Simulation summary

Calculations on a tetragonal LiCl(001) slab [P4$_2$/mnm] (11.8 Å thick film) with HSE yield an E$_{vac}$ − E$_{CBM}$ of 1.31 eV. Calculations on a tetragonal Ca$_3$AgIn$_2$(110) slab [P4/mmm] (10.5 Å thick film) with r2SCAN+SOC (remark: doubtful) yield a N(E) within ~0.2 eV of E$_F$ of 0.447 states/eV per atom. With HSE, we obtain for PbSnSe2 [P-1] a computed gap between the highest occupied and lowest unoccupied levels of 0.172 eV. Calculations on Ir substituting for W in wolframite-type MgWO4 [P2/c] (1 in 8) with r2SCAN+D3(BJ)-ATM yield a M$_{tot}$ per cell of 3 μB. With GGA-PBEsol, we obtain for triclinic Ga<sub>2</sub>MgSeSTe<sub>2</sub> [P1] a B$_0$ of 32 GPa. Calculations on tetragonal WRu$_4$Al$_3$ [I4/mmm] with HSE yield a computed energy band gap of 0.00 eV. With HSE, we obtain for nickel incorporated on the palladium sublattice in tetragonal Y$_2$RhPd [P4/mmm] (sublattice concentration 1/8) a N(E) within ~0.4 eV of E$_F$ of 0.469 states/eV per atom. With GGA-PBEsol, we obtain for gold incorporated on the copper sublattice (next to 6 Pd and 2 Pt) in monoclinic PtPd$_5$Cu$_6$ [C2/m] (sublattice concentration 1/18) a N(E) within ~0.4 eV of E$_F$ of 1.154 states/eV per atom.